Calculated properties

Compound & Case & Functional & Remark & Energy of the crystal that it was cut from relative to the bulk monoclinic (P21/c) phase [meV per cation] \\
\hline
free-standing HfO2 slab (parent phase: tetragonal P42/nmc, orientation: (101), cation layers: 5) & indexing cell 3.6 Å × 3.6 Å × 5.2 Å, H2O uptake of 4 per 45 Å² per side & one-shot HSE06 on r2SCAN+rVV10 orbitals and geometries & not checked against measurements & 155.5 \\
a free-standing (112) film of 6 cation layers cut from tetragonal (P42/nmc) Hf0.5Zr0.5O2 & indexed on a 3.6 × 3.6 × 5.2 Å cell, Hf and Zr in alternate planes, bare & r2SCAN on r2SCAN+rVV10 geometries & not checked against measurements & 114.1 \\